| crystal | symmetry | case | functional | remark | direction-averaged hole mass m_h (harmonic mean) [m0] |
|---|---|---|---|---|---|
| barium strontium titanium oxide Ba5SrTi4O14 | Amm2, #38 | at p = 1.5 GPa | PBEsol+U | doubtful | 1.272 |